Task: estimate the r2SCAN+rVV10 result for MgSb2Te4 (No. 166).
Answer: magnitude of CQ(Sb) 7.00 MHz and highest Sb NQR frequency 2.10 MHz